First-principles data

Compound  Space group  Case  Method  Result
HfNb3C4  Pm-3m  -  DFT (LDA)  lowest q = 0 optical phonon frequency ν_opt (minus sign if imaginary) 187.9 cm-1
MoSi₈VW₂  P4/mmm  -  PET-OMat-S (machine-learned potential)  lowest q = 0 optical phonon frequency ν_opt (minus sign if imaginary) 84.99 cm-1
AlNi₂  Cmc2₁  under an applied pressure of 10 GPa  MACE-MPA-0 (machine-learned potential)  lowest q = 0 optical phonon frequency ν_opt (minus sign if imaginary) 83.30 cm-1
ClKO₂  C2/c  -  DFT-r2SCAN  lowest q = 0 optical phonon frequency ν_opt (minus sign if imaginary) 28.66 cm-1; average high-frequency dielectric constant 2.306; direction-averaged n(0) 1.519
AuIn₂Ti  P4/mmm  -  MACE-MPA-0 (machine-learned potential)  lowest q = 0 optical phonon frequency ν_opt (minus sign if imaginary) 46.86 cm-1
Sc2IrPd  P4/mmm  -  DFT-PBEsol  lowest q = 0 optical phonon frequency ν_opt (minus sign if imaginary) 92.91 cm-1
C₂MoN₃Nb₄  P6̄m2  -  DFT-PBEsol  lowest q = 0 optical phonon frequency ν_opt (minus sign if imaginary) 109.7 cm-1; phonon-induced electrical resistivity parallel to the basal plane at 300 K 19.77 μΩ cm; c-axis resistivity due to electron-phonon scattering at 300 K 56.06 μΩ cm; electron-phonon interaction constant lambda 0.245; electron mean free path (EMFP) at 300 K 7.761 nm
AlO  Imm2  lattice parameters set to GaO values  SG4  lowest q = 0 optical phonon frequency ν_opt (minus sign if imaginary) 191.6 cm-1